DFT results

r2SCAN+rVV10 run on IrWTe4 (iridium tungsten telluride) (space group Pmn21) finished: shear modulus = 22 GPa, Young's modulus = 57 GPa
DFT-r2SCAN run on KAlSe2 (space group I4/mcm) finished: shear modulus = 18 GPa, Young's modulus = 45 GPa
DFT-r2SCAN run on takedaite (tricalcium diborate) finished: shear modulus = 39 GPa, Young's modulus = 103 GPa
r2SCAN+U run on BaLa2O4 (barium lanthanum oxide) (space group R-3m) finished: shear modulus = 32 GPa, Young's modulus = 87 GPa
DFT-r2SCAN run on Er6Cu6BeSi5 (erbium copper beryllium silicide) (space group P31m) finished: shear modulus = 64 GPa, Young's modulus = 159 GPa
r2SCAN+U run on jacobsite (Mn ferrite) finished: shear modulus = 65 GPa, Young's modulus = 173 GPa
DFT-r2SCAN run on lithium bismuthate (space group R-3) finished: shear modulus = 20 GPa, Young's modulus = 56 GPa
DFT-r2SCAN run on TlCuZn7Be7S16 (space group R3m) finished: shear modulus = 42 GPa, Young's modulus = 108 GPa
DFT-r2SCAN run on Mg2InIrTeO8 (space group C2) finished: shear modulus = 58 GPa, Young's modulus = 150 GPa
r2SCAN+rVV10 run on Nb10S16F3 (space group P3m1) finished: shear modulus = 49 GPa, Young's modulus = 121 GPa
DFT-r2SCAN run on spinel mercury indium sulfide finished: shear modulus = 23 GPa, Young's modulus = 62 GPa
DFT-r2SCAN run on CrFe3Co4 (space group R-3m) finished: shear modulus = 129 GPa, Young's modulus = 321 GPa